Sr6CaHf(BO3)6 (R-3)
functional: DFT (r2SCAN)
C15: 9.0 GPa

C10H12CdN10O12 (P-1)
functional: r2SCAN+rVV10
C44: 21.9 GPa
C55: 13.2 GPa
C66: 10.6 GPa
C14: 2.4 GPa
C15: -4.7 GPa
C16: -1.8 GPa

Ca2MgPt4Ga3 (P-4m2)
functional: DFT (r2SCAN)
mean net atomic charge of Ca from Bader analysis: 1.45 e
mean net atomic charge of Mg from Bader analysis: 1.57 e
mean net atomic charge of Pt from Bader analysis: -1.40 e
mean net atomic charge of Ga from Bader analysis: 0.37 e

PbCe4S8 (C2/m)
functional: r2SCAN+rVV10
net spin moment: 0.00 μB/atom

Y2Au2GeSi (P-6m2)
functional: DFT (r2SCAN)
ħω_p: 3.09 eV
Fermi velocity v_F (rms): 4.38 ×10⁵ m/s
product of resistivity and mean free path: 27.4 ×10⁻¹⁶ Ω m²
minimum plasma frequency: 2.72 eV
largest principal plasma frequency: 3.26 eV
resistivity scaling figure of merit ρλ for the best axis: 22.8 ×10⁻¹⁶ Ω m²

Sr2Pd3CuGe4 (P-4m2)
functional: DFT (r2SCAN)
imaginary dielectric function ε_2 (interband only) at 0.5 eV: 60
imaginary dielectric function ε_2 (interband only) at 0.75 eV: 26
imaginary dielectric function ε_2 (interband only) at 1 eV: 14
imaginary dielectric function ε_2 (interband only) at 1.25 eV: 11
imaginary dielectric function ε_2 (interband only) at 1.5 eV: 10
imaginary dielectric function ε_2 (interband only) at 2 eV: 9.4

ordered IrGe0.5Si0.5 (P21/m)
functional: DFT (r2SCAN)
imaginary dielectric function ε_2 (interband only) at 0.5 eV: 25
imaginary dielectric function ε_2 (interband only) at 0.75 eV: 13
imaginary dielectric function ε_2 (interband only) at 1 eV: 11
imaginary dielectric function ε_2 (interband only) at 1.25 eV: 9.2
imaginary dielectric function ε_2 (interband only) at 1.5 eV: 9.3
imaginary dielectric function ε_2 (interband only) at 2 eV: 9.5

SrAg3Se3 (R-3)
functional: r2SCAN+rVV10
ħω_p: 2.17 eV
Fermi velocity v_F (rms): 2.62 ×10⁵ m/s
product of resistivity and mean free path: 30.3 ×10⁻¹⁶ Ω m²
minimum plasma frequency: 2.03 eV
largest principal plasma frequency: 2.24 eV
resistivity scaling figure of merit ρλ for the best axis: 28.8 ×10⁻¹⁶ Ω m²

YRh2Ga2 (P4/nmm)
functional: DFT (r2SCAN)
yttrium electric field gradient (V_zz): 0.48 ×10²¹ V/m²
EFG asymmetry parameter η at the Y site: 0.00

Ta6W3Ru (P21/m)
functional: DFT (r2SCAN)
K_0: 251 GPa

Y5Mg4Ru (P4/mmm)
functional: DFT (r2SCAN)
imaginary dielectric function ε_2 (interband only) at 0.5 eV: 55
imaginary dielectric function ε_2 (interband only) at 0.75 eV: 34
imaginary dielectric function ε_2 (interband only) at 1 eV: 24
imaginary dielectric function ε_2 (interband only) at 1.25 eV: 20
imaginary dielectric function ε_2 (interband only) at 1.5 eV: 18
imaginary dielectric function ε_2 (interband only) at 2 eV: 15

CuRuTeO6 (C2/c)
functional: r2SCAN+U
calculated electronic band gap: 0.42 eV

Bi2O2(SO4) (C2/c)
functional: DFT (r2SCAN)
modulus of hydrostatic compression: 90.8 GPa

CsRbTlBi (Imm2)
functional: r2SCAN+rVV10
worst-axis resistivity scaling figure of merit ρ_0 × λ: 868 ×10⁻¹⁶ Ω m²

Y2ScCu (Imm2)
functional: DFT (r2SCAN)
cell volume per atom: 24.9 A^3/atom

C14H14N2Na2O5 (Pc)
functional: r2SCAN+rVV10
cell volume per atom: 9.0 A^3/atom

C16H15N3O2S (P-1)
functional: r2SCAN+rVV10 shifted to the HSE06 gap
refractive index n (λ → ∞): 1.93
high-frequency dielectric constant ε_∞: 3.73
index of refraction at 589 nm: 2.10
optical anisotropy Δn in the long-wavelength limit: 0.714
Δn at 589 nm: 1.032
energy at which direct absorption first reaches 1 per micrometre: 2.87 eV

Cs2MgZnP2 (Ibam)
functional: r2SCAN+rVV10 shifted to the HSE06 gap
calculated offset of the absorption onset above the band gap: 0.76 eV
energy at which direct absorption first reaches 10 per micrometre: 2.95 eV
direct optical absorption coefficient α at λ = 589 nm: 0.77 per μm
photovoltaic efficiency limit of a 0.5 μm film from direct optical transitions: 15.5 %

EuHg (Pm-3m)
functional: DFT (r2SCAN)
remark: metallic, and in good metals electrons carry most of the heat
Pugh's ductility index (B/G): 1.85
longitudinal wave velocity: 2.65 km/s
shear sound velocity: 1.48 km/s
mean sound velocity v_m: 1.65 km/s
characteristic Debye temperature Θ: 161 K
minimum phonon thermal conductivity: 0.33 W/mK

AgHg2NpO6 (P-1)
functional: r2SCAN+rVV10
VB1–VB2 splitting: 0.81 eV

MnNbO4 (Pm)
functional: r2SCAN+U
K_0: 104 GPa

Cs2Sn2SeS2 (C2/m)
functional: r2SCAN+rVV10
energy above the convex hull: 59 meV atom⁻¹
E_coh per atom: 3.41 eV atom⁻¹
mass density: 4.65 g cm⁻³
formation energy E_f calculated with spin–orbit coupling (SOC): -0.930 eV atom⁻¹

La4In3Ge (Pmm2)
functional: DFT (r2SCAN)
germanium electric field gradient (V_zz): -5.75 ×10²¹ V/m²
EFG asymmetry parameter η at the Ge site: 0.96
Ge NQCC (absolute value): 27.3 MHz
highest-frequency Ge NQR line: 4.18 MHz

CuRu3O12 (R3c)
functional: hybrid DFT (HSE06)
largest sphere-integrated Cu moment magnitude: 0.54 Bohr magnetons
largest sphere-integrated Ru moment magnitude: 0.22 Bohr magnetons
largest sphere-integrated O moment magnitude: 0.11 Bohr magnetons